Simulation summary

Crystal  Symmetry  Theory  R at λ = 450 nm [%]  R at λ = 550 nm [%]  R at λ = 633 nm [%]  R at λ = 650 nm [%]
monoclinic Pt8ZnAl2  No. 12  r²SCAN  58  62  64  64
tetragonal LaRhPtSn2  No. 129  r²SCAN  42  51  54  53
monoclinic Y2PdSn3  No. 8  r²SCAN  53  56  54  53
tetragonal Ba5Mg4Ga  No. 123  r²SCAN  52  56  52  51
monoclinic VWMo  No. 12  r²SCAN  58  57  58  59
YRhPd4  Cmmm  r²SCAN  60  60  65  65
rhombohedral Sc12MoC7  No. 148  r²SCAN  34  42  42  44
orthorhombic MgRhP  No. 62  r²SCAN  39  38  47  50